DFT results

optB88-vdW//rev-vdW-DF2 run on decomposition of WOF4* to WOF3* + F* over silicon-terminated tetragonal WSi2(112) with preadsorbed oxygen (12.1 atoms/nm²), simulation cell of 1.24 nm² in the surface plane (remark: the same calculation in rev-vdW-DF2 missed its lab check on clean surfaces' barriers; the surface itself rearranges; an adsorbed state may be short-lived; it may split as it lands; the barrier may be too high, as the path starts above the reactants' lowest state; the layer rearranges into a higher form than its reference, and a lower one may exist; may include a further rebuilding of the surface; DFT didn't follow the whole path; an earlier saddle may be higher) finished: activation barrier from the adsorbed reactant = 1.12 eV